Simulation summary

* SrAuAs in P63/mmc, (11-20) surface, 11.1 Å film: HISS ionization potential 4.00 eV
* (1 1 0) β-Co2P2O7 surface, thickness t = 10.0 Å: r2SCAN+rVV10 ionization potential 6.37 eV
* CdHfF6, thin film exposing the (001) face, around 8 angstroms thick, outermost fluorine swapped out for bromine: DFT (PBEsol) ionization potential 7.70 eV
* (0 1 0) ordered Sc0.75Al0.25N surface in Pmmn, No. 59, thickness t = 11.1 Å: DFT (r2SCAN) ionization potential 3.87 eV
* (1 0 0) Rb3AuSn4 surface in Pmmn, No. 59, thickness t = 10.6 Å: DFT (PBEsol) ionization potential 3.02 eV
* (0 1 0) Cs2CaCd2S4 surface in C2/m, No. 12, thickness t = 6.3 Å: DFT-LDA (remark: doubtful: the cell's symmetry or starting geometry may have kept it from a lower structure) ionization potential 3.81 eV
* (1 0 0) BeCd3Te4 surface in I-42m, No. 121, thickness t = 12.5 Å: HSEsol ionization potential 5.96 eV
* (0 1 0) InAlBP3 surface in Imm2, No. 44, thickness t = 3.7 Å: DFT (PBEsol) ionization potential 4.84 eV
* InGa2P2Sb in Cm, (010) surface, 4.1 Å film: SCAN+rVV10 ionization potential 5.44 eV
* H2Cd2O3 in P-3m1, No. 164, 2D slab, 2-layer: HISS ionization potential 5.09 eV
* SrLa2S2F4 in I4/mmm, (100) surface, 8.0 Å film: MS0 ionization potential 5.17 eV
* BeZn2SSe2 in Imm2, (100) surface, 7.6 Å film: DFT (r2SCAN) ionization potential 6.04 eV
* UO2F2, 2D slab: BEEF-vdW ionization potential 9.30 eV
* (0 1 0) Bi2Se2Te surface in Immm, No. 71, thickness t = 8.7 Å: optB88-vdW ionization potential 5.41 eV
* (11-20) ordered Si0.5Sn0.5 surface in P6_3mc, No. 186, 6.3 Å slab, dangling bonds saturated with H: DFT (PBEsol) ionization potential 5.04 eV
* (1 0 0) BaSiTe3 surface in P-1, No. 2, thickness t = 22.6 Å: hybrid DFT (HSE06) ionization potential 5.08 eV